| Formula | Symmetry | System | Method | Remark | Result |
|---|---|---|---|---|---|
| ZrSi | Cmcm | 0.2 at.% excess Zr | r²SCAN + dilute-defect thermodynamics | this method missed its lab check on diffusion in compounds; a lower path may exist | apparent activation energy for diffusion parallel to c by the Zr vacancy mechanism at 300 °C, formation and migration energies combined 7.54 eV; apparent c-axis diffusion activation energy at 300 °C, Si antisite–vacancy complex mechanism, formation plus migration 13.83 eV; effective activation energy of Zr interstitial diffusion along the c axis at 300 °C (formation + migration) 7.55 eV |
| Zr2Si | I4/mcm | 0.2 at.% excess Si | RPBE + dilute-defect thermodynamics | the same calculation in r2SCAN missed its lab check on diffusion in compounds | Q_eff(V_Zr, ⟂ c, 300 °C) = E_f + Em 4.31 eV |
| ZrSi2 | Cmcm | 0.2 at.% excess Zr | RPBE + dilute-defect thermodynamics | the same calculation in r2SCAN missed its lab check on diffusion in compounds; a lower path may exist | Q_eff (E_f + Em) for diffusion via Zr vacancies, ∥ a, 300 °C 7.85 eV; apparent a-axis diffusion activation energy at 300 °C, Si antisite–vacancy complex mechanism, formation plus migration 10.50 eV; apparent a-axis diffusion activation energy at 300 °C, Zr antisite–vacancy complex mechanism, formation plus migration 1.97 eV; total effective activation energy along a for diffusion by vacancy pairs (divacancies) at 300 °C, formation plus migration 5.37 eV; effective activation energy for Zr interstitial-mediated diffusion along the a axis at 300 °C (formation + migration) 4.42 eV |